DFT results

[hybrid DFT (HSE06)] Ba2LaSbO6 in Fm-3m, #225: computed band gap = 5.91 eV
[TASK] CaGaAlSe2S2 in P2_1, #4, +1.6% biaxial strain in the (010) plane: computed band gap = 2.54 eV
[hybrid DFT (HSE06)] CdZn2O3 in Imm2: computed band gap = 1.70 eV
[HSEsol] YNiB2 in Amm2, #38, +2.25% uniaxial strain along [100]: computed band gap = 0.00 eV
[DD-RSH-CAM] HfSn2GeO8 in Cmmm: computed band gap = 4.88 eV
[PBEsol+D3(BJ)] ordered Mg0.5Cd0.5O in R3m, #160: computed band gap = 0.71 eV
[DFT-PBEsol] LaTaSbO in P4/nmm, #129: computed band gap = 0.00 eV
[DFT-PBEsol] Ba3OS2 in P-3m1, #164: computed band gap = 1.90 eV
[hybrid DFT (HSE06)] ZnAsSe in P-3m1, #164: computed band gap = 0.00 eV
[DFT (r2SCAN)] Pt5Sn2 in P4/mmm, #123: computed band gap = 0.00 eV
[PBEsol+DMFT] TiRh4Al3 in P4/mmm, #123: computed band gap = 0.00 eV
[DFT-PBEsol] CaCuZnAl in R3m, #160: computed band gap = 0.00 eV
[MS-PBEl] WAlB4 in P6/mmm, #191: computed band gap = 0.00 eV
[HSE06@PBE] Mg3Se2Te in I-4m2, #119: computed band gap = 2.84 eV
[HISS] ZnSc2SnN4 in I-4, #82, on the lattice of ZnAl2SnN4: computed band gap = 4.38 eV
[hybrid DFT (HSE06)] HfTi2PtS8 in C2/m, #12: computed band gap = 1.07 eV